Compound  Space group  Case  Functional  Remark  Calculated band gap [eV]
ordered Ge0.5Si2.5N4  Pm  +1% [100] uniaxial strain  GFN1-xTB (tight binding)  -  3.84
tungsten molybdenum sulfide WMo2S6  P3m1  -1% [11-20] uniaxial strain  GFN1-xTB (tight binding)  doubtful: it relaxed to a cell whose proportions differ from the given one's by over 8%  0.91